Simulation summary

DFT-HSE06 gives AgMnSeF2 in P4/mmm, No. 123 a theoretical band gap of 0.00 eV. r²SCAN+rVV10 predicts that RbNa2CuS2 in I4/mmm has a theoretical band gap of 2.35 eV. DFT-HSE06 gives CrMoO4 in I4_1md, No. 109 a theoretical band gap of 1.61 eV. r²SCAN+rVV10 gives PuOBr2 in Immm a theoretical band gap of 0.70 eV. DFT-HSE06 predicts that CaOsBr6 in C2/m, No. 12 has a theoretical band gap of 1.51 eV. DFT-HSE06 predicts that Li3Mn2ZrSe6 in C2/m, No. 12 has a theoretical band gap of 0.00 eV. DFT-r2SCAN gives MgZr3C2 in P6_3/mmc, No. 194 a theoretical band gap of 0.00 eV. DFT-HSE06 gives FeCrTeO6 in P4_2nm, No. 102 a theoretical band gap of 2.84 eV. DFT-HSE06 gives CoAm2(SO4)2(TeO3)2 in P-1, No. 2 a theoretical band gap of 3.20 eV. DFT-HSE06 gives (H3O)Fe(AsF6)2F in Pnma, No. 62 a theoretical band gap of 3.29 eV. DFT-HSE06 predicts that NaCl-type TmBi (remark: 4f levels left out) has a theoretical band gap of 0.00 eV. GW (G0W0@r²SCAN) gives Ba(SCN)2 in C2/c, No. 15 a theoretical band gap of 6.69 eV.